Simulation summary

Formula  Case  Method  Remark  Segregation energy relative to an interstitial site in bulk W (negative = favorable segregation) [eV]
B at the Σ17 (530)[001] symmetric tilt grain boundary in bcc W  most stable interstitial site, one solute atom per 0.88 nm²  r2SCAN  this method missed its lab check  -3.97